{"formula": "amorphous Ga-Zn oxide (Ga:Zn = 5:1)", "case": "O atom (bonded to 3 Ga; 3.02 Å from the defect) at an O vacancy holding one H (charge -1; as H on metal; the missing O was bonded to 2 Ga and 1 Zn; nearest metals Ga at 1.6 Å, Ga at 1.6 Å, Zn at 2.3 Å, Ga at 2.9 Å and Ga at 3.1 Å)", "xc": "HSE06 on r2SCAN geometries", "remark": "such values missed their lab check; a learned potential made the glass; metals trap two of the electrons", "nuclear quadrupole coupling constant C_Q of ¹⁷O [MHz]": 6.27}
{"formula": "amorphous In-Ga oxide (In:Ga = 2:1)", "case": "O atom (bonded to 3 In and 1 Ga at 1.88 to 2.55 Å), defect-free, quenched sample 7", "xc": "r2SCAN meta-GGA", "remark": "such values missed their lab check; a learned potential made the glass", "nuclear quadrupole coupling constant C_Q of ¹⁷O [MHz]": -2.80, "η (EFG)": 0.54}
{"formula": "a-In-Ga-O (cation ratio In:Ga = 1:5)", "case": "O atom (bonded to 3 Ga at 1.86 to 1.93 Å), melt-quench model no. 3, without defects", "xc": "HSE06 on r2SCAN geometries", "remark": "such values missed their lab check; a learned potential made the glass", "nuclear quadrupole coupling constant C_Q of ¹⁷O [MHz]": 6.42}
{"formula": "amorphous oxide with a metal composition of In:Ga:Zn = 3:1:1", "case": "O atom (bonded to 3 In and 1 Zn; 3.45 Å from the defect) at an O vacancy (charge +2; the missing O was bonded to 3 In; nearest metals In at 2.4 Å, In at 2.5 Å, In at 3.0 Å, Zn at 3.1 Å and In at 3.2 Å)", "xc": "HSE06 on r2SCAN geometries", "remark": "such values missed their lab check; a learned potential made the glass", "nuclear quadrupole coupling constant C_Q of ¹⁷O [MHz]": -2.13}
{"formula": "amorphous oxide with a metal composition of In:Ga:Zn = 1:4:1", "case": "O atom (bonded to 1 In and 2 Ga; to 1 In and 3 Ga without the defect; 2.04 Å from the defect) at an O vacancy holding two H (charge +2; as one H on metal and a hydroxyl; the missing O was bonded to 1 In, 1 Ga and 2 Zn; nearest metals Zn at 1.9 Å, Zn at 2.0 Å, Ga at 2.2 Å, In at 2.4 Å and Ga at 3.5 Å)", "xc": "LAK on r2SCAN geometries", "remark": "such values missed their lab check; a learned potential made the glass; the structure isn't a minimum in HSE06", "nuclear quadrupole coupling constant C_Q of ¹⁷O [MHz]": 5.18}
{"formula": "amorphous oxide with a metal composition of In:Ga:Zn = 2:3:1", "case": "O atom (bonded to 2 In and 1 Ga; 2.94 Å from the defect) at interstitial H (charge -1; as a hydroxyl; nearest metals Ga at 2.3 Å, Ga at 2.4 Å, In at 2.7 Å, In at 2.8 Å and In at 3.0 Å)", "xc": "LAK on r2SCAN geometries", "remark": "such values missed their lab check; a learned potential made the glass; metals trap two of the electrons, and in HSE06 such forms are almost never as stable as charge +1; includes a lasting rearrangement of the glass", "nuclear quadrupole coupling constant C_Q of ¹⁷O [MHz]": -3.18}
{"formula": "amorphous In-Ga-Zn oxide (In:Ga:Zn = 3:2:1)", "case": "O atom (bonded to 2 In and 1 Ga; 2.92 Å from the defect) at an O vacancy (charge 0; the missing O was bonded to 2 In and 1 Ga; nearest metals In at 1.5 Å, In at 1.8 Å, Ga at 2.2 Å, In at 3.6 Å and Ga at 3.7 Å)", "xc": "HSE06 on r2SCAN geometries", "remark": "such values missed their lab check; a learned potential made the glass; the structure isn't a minimum in HSE06", "nuclear quadrupole coupling constant C_Q of ¹⁷O [MHz]": 4.29}
{"formula": "a-Ga-Zn-O (cation ratio Ga:Zn = 2:1)", "case": "O atom (bonded to 2 Ga and 1 Zn at 1.81 to 2.04 Å), melt-quench model no. 8, without defects", "xc": "r2SCAN meta-GGA", "remark": "such values missed their lab check; a learned potential made the glass", "nuclear quadrupole coupling constant C_Q of ¹⁷O [MHz]": 5.17, "η (EFG)": 0.75}
{"formula": "amorphous In-Zn oxide (In:Zn = 1:2)", "case": "O atom (bonded to 2 In and 2 Zn; 2.92 Å from the defect) at an O vacancy holding one H (charge +1; as H on metal; the missing O was bonded to 1 In and 3 Zn; nearest metals Zn at 1.7 Å, In at 1.9 Å, Zn at 2.2 Å, Zn at 2.7 Å and In at 3.3 Å)", "xc": "HSE06 on r2SCAN geometries", "remark": "such values missed their lab check; a learned potential made the glass", "nuclear quadrupole coupling constant C_Q of ¹⁷O [MHz]": 1.64}
{"formula": "amorphous In-Ga-Zn oxide (In:Ga:Zn = 1:2:1)", "case": "O atom (bonded to 2 In, 1 Ga and 1 Zn; 2.69 Å from the defect) at an O vacancy holding one H (charge -1; as H on metal; the missing O was bonded to 1 In, 1 Ga and 1 Zn; nearest metals In at 1.6 Å, Zn at 1.9 Å, Ga at 2.1 Å, Ga at 3.1 Å and Ga at 3.3 Å)", "xc": "LAK on r2SCAN geometries", "remark": "such values missed their lab check; a learned potential made the glass; it may ionize in a larger cell; metals trap two of the electrons, and in HSE06 such forms are almost never as stable as charge +1; includes a lasting rearrangement of the glass", "nuclear quadrupole coupling constant C_Q of ¹⁷O [MHz]": 4.68}
{"formula": "a-In-Zn-O (cation ratio In:Zn = 2:1)", "case": "O atom (bonded to 3 In and 1 Zn; 3.36 Å from the defect) at an O vacancy with one H 3.8 Å away (charge -1; as H on metal; the missing O was bonded to 3 In and 1 Zn; the metals nearest to the vacant site are Zn at 1.8 Å, In at 1.8 Å, In at 2.2 Å, Zn at 2.9 Å and In at 3.2 Å)", "xc": "LAK on r2SCAN geometries", "remark": "such values missed their lab check; a learned potential made the glass; it may ionize in a larger cell; metals trap two of the electrons, and in HSE06 such forms are almost never as stable as charge +1", "nuclear quadrupole coupling constant C_Q of ¹⁷O [MHz]": 3.47}
{"formula": "am-Ga₂O₃", "case": "O atom (bonded to 3 Ga; to 4 Ga without the defect; 2.87 Å from the defect) at an O vacancy with one H 2.9 Å away (charge -1; as H on metal; the missing O was bonded to 3 Ga; the metals nearest to the vacant site are Ga at 1.3 Å, Ga at 1.6 Å, Ga at 2.6 Å, Ga at 3.5 Å and Ga at 3.5 Å)", "xc": "HSE06 on r2SCAN geometries", "remark": "such values missed their lab check; a learned potential made the glass; metals trap two of the electrons", "nuclear quadrupole coupling constant C_Q of ¹⁷O [MHz]": 5.02}
{"formula": "amorphous Ga-Zn oxide (Ga:Zn = 1:2)", "case": "O atom (bonded to 1 Ga and 2 Zn; 3.08 Å from the defect) at an O vacancy (charge +2; the missing O was bonded to 3 Zn; nearest metals Zn at 1.8 Å, Zn at 1.9 Å, Ga at 3.0 Å, Ga at 3.1 Å and Ga at 3.2 Å)", "xc": "HSE06 on r2SCAN geometries", "remark": "such values missed their lab check; a learned potential made the glass; includes a lasting rearrangement of the glass", "nuclear quadrupole coupling constant C_Q of ¹⁷O [MHz]": 4.23}